Calculated properties

At the r2SCAN+rVV10 level, a gain peak (mostly the O-H stretch of weakly hydrogen-bonded OH bonded to Si) in the infrared difference spectrum (after less before, reacting groups only, field normal to the surface, 20 cm-1 line width) of the step O-SiMe3* + ZrCl4 → O-ZrCl3* + SiMe3Cl (earlier: SiMe3(NMe2) binds at O-H and loses NMe2 as HNMe2) on α-cristobalite SiO2(101) with 4.9 single silanols per nm² (1.6 nm² cell) (remark: not checked against measurements; the product may have lower forms) shows a gain in integrated IR intensity per cell, taken as that of one line of matching height of 56 km/mol.